monoclinic K2HOCl in P2_1/m, #11, (100) surface plane, 12.1 Å film by DFT-r2SCAN → surface energy 0.23 J/m2
monoclinic AuAgSn4 in C2/m, #12, As dopant on a Sn site, 1 in 16 by DFT-r2SCAN → density of states within about 0.4 eV of the Fermi level 0.395 states/eV per atom
orthorhombic MoMnCo6 in Amm2, #38 by DFT-PBEsol (remark: doubtful: the cells may be in different spin or electronic states, so their differences needn't come from the stated change) → density of states within about 0.4 eV of the Fermi level 1.208 states/eV per atom
MgLa2Al in P4/mmm, (110) surface, 10.7 Å film by DFT-PBEsol → calculated band gap 0.00 eV
tetragonal SrAl2Te4 in I422, #97, (100) surface plane, 8.2 Å film by DFT-HSE06 → calculated band gap 2.87 eV
Pd9Ag2Sn in P4/mmm, neutral Sn-on-Ag antisite, 24-atom cell, from the pure elements by DFT-PBEsol → defect formation energy -1.98 eV
B2 FeAl, Cu dopant on a Fe site, 1 in 16 by DFT-r2SCAN (remark: doubtful) → lattice constant a 2.893 Å, change in volume per atom 4.518 %
tetragonal Pt2CuAl in P4/mmm, #123, Ga dopant on a Cu site, 1 in 8 by DFT-r2SCAN → lattice constant a 3.970 Å, lattice constant c 3.514 Å, mean distance from the doped site to its 12 nearest neighbours 2.721 Å, change in volume per atom 0.677 %
orthorhombic Yb2Ni4As3P in Amm2, #38 by GAM → energy of formation -0.49 eV/atom
Ta8B3P in P422 by DFT-r2SCAN → volume 14.1 Å³/atom
CdHg2Zn2Te5 in R3m, (010) surface, 6.7 Å film by mBEEF → calculated band gap 1.38 eV
hexagonal La2Rh3Ge in P6_3/mmc, #194 by r2SCAN+D3(BJ)-ATM → density of states within about 0.4 eV of the Fermi level 0.634 states/eV per atom